| Crystal | Case | Functional | Remark | Result |
|---|---|---|---|---|
| gaseous 1,2,4,5-C6H2F4 | name: 1,2,4,5-tetrafluorobenzene | r2SCAN-D4//ωB97X-D3(BJ) | - | adiabatic ionization energy 8.92 eV |
| gaseous RuH2Cl | name: chlorodihydridoruthenium | ωB97M-V//ωB97X-D3(BJ) | not checked against measurements; a species has a lower, rearranged form; a ground state's spin is unsure | adiabatic ionization energy (the cation is rearranged) 8.24 eV |
| gaseous CuClBr | name: bromochlorocopper | ωB97M-V//ωB97X-D3(BJ) | not checked against measurements | adiabatic ionization energy (the cation is rearranged) 10.00 eV |
| gaseous Ni(CO)3(CNMe) | name: tricarbonyl(methyl isocyanide)nickel | ωB97M-V//ωB97X-D3(BJ) | not checked against measurements; far from the other functionals; the double hybrid and the other functionals disagree | adiabatic ionization energy 6.82 eV |
| gaseous CH3C(CH2)C(CH)CH3 | - | ωB97M-V//ωB97X-D3(BJ) | not checked against measurements | adiabatic ionization energy (the cation is rearranged) 6.06 eV |
| gaseous AlCl2(NH2) | name: amidodichloroaluminium | B2GP-PLYP-D3(BJ)//ωB97X-D3(BJ) | not checked against measurements | adiabatic ionization energy 9.87 eV; adiabatic electron affinity 0.58 eV; anion vertical detachment energy 1.97 eV |
| gaseous SbCl3(PH3) | name: trichloro(phosphine)antimony | CCSD(T)//ωB97X-D3(BJ) | not checked against measurements; DFT may falsely share the charge between the ion's pieces | adiabatic ionization energy (the cation is in loosely held pieces) 9.06 eV |
| gaseous [InF3]2 | name: indium trifluoride dimer | ωB97M-V//ωB97X-D3(BJ) | not checked against measurements | adiabatic ionization energy (the cation is rearranged) 12.00 eV; vertical electron affinity 1.72 eV; adiabatic electron affinity (the anion is rearranged) 3.04 eV; anion vertical detachment energy (the anion is rearranged) 4.86 eV |